Hf5Ir3 in P63/mcm
functional: DFT-r2SCAN
mean Bader basin volume (Hf): 14.6 Å³
mean Bader basin volume (Ir): 25.8 Å³

CmZnSbO in P4/nmm
functional: DFT-r2SCAN
mean Bader basin volume (Cm): 19.2 Å³
mean Bader basin volume (Zn): 15.5 Å³
mean Bader basin volume (Sb): 33.5 Å³
mean Bader basin volume (O): 12.8 Å³

Mn5Rh3 in Cmmm
functional: DFT-r2SCAN
mean Bader basin volume (Mn): 11.6 Å³
mean Bader basin volume (Rh): 18.0 Å³

NbSe2Br2 in C2/m
functional: r²SCAN+rVV10
mean Bader basin volume (Nb): 13.2 Å³
mean Bader basin volume (Se): 27.0 Å³
mean Bader basin volume (Br): 30.8 Å³

CsIn(HPO4)2 in P21/c
functional: DFT-r2SCAN
mean Bader basin volume (Cs): 34.7 Å³
mean Bader basin volume (In): 11.3 Å³
mean Bader basin volume (H): 1.7 Å³
mean Bader basin volume (P): 2.8 Å³
mean Bader basin volume (O): 15.8 Å³

NiH2P2O6·6H2O in P21/c
functional: r²SCAN+U+rVV10
mean Bader basin volume (Ni): 9.0 Å³
mean Bader basin volume (H): 1.7 Å³
mean Bader basin volume (P): 5.6 Å³
mean Bader basin volume (O): 17.2 Å³

YAu2In3 in Pmc21
functional: DFT-r2SCAN
mean Bader basin volume (Y): 16.4 Å³
mean Bader basin volume (Au): 27.2 Å³
mean Bader basin volume (In): 21.6 Å³

C10H8MnN14 in P-1
functional: r²SCAN+rVV10
mean Bader basin volume (Mn): 9.9 Å³
mean Bader basin volume (C): 10.7 Å³
mean Bader basin volume (N): 13.9 Å³
mean Bader basin volume (H): 5.9 Å³